{"formula": "freestanding (101)-oriented rutile TiO₂ (P42/mnm) film 2 cation layers thick", "case": "adsorbate-free", "xc": "HSE06 on r2SCAN+rVV10 geometries", "remark": "not checked against measurements; these methods wrongly put other TiO2 phases below rutile", "energy relative to bulk rutile (P42/mnm) [meV per cation]": 755.5}